At the r2SCAN meta-GGA level, AgBr6NaSn2 [R3] (remark: without LO-TO splitting) shows an ω_max(Γ) of 178 cm^-1.